DFT results

[HSE06+D3(BJ)] In3GaSb4Se4 (space group Cm): conduction-band effective mass = 0.36 mₑ
[r²SCAN] monoclinic RbSnH2 (space group C2): formation enthalpy = -0.15 eV/atom
[GGA-PBEsol] monoclinic CsRbAu2Br2F4 (space group Cm) (remark: without LO-TO splitting): ω_max(Γ) = 579 1/cm
[LDA] magnesia (MgO), uniaxial strain ε = +1.5% along [111]: calculated E_gap = 4.62 eV; vs experiment: unstrained MgO (NaCl type, Fm-3m): band gap = 8.0 eV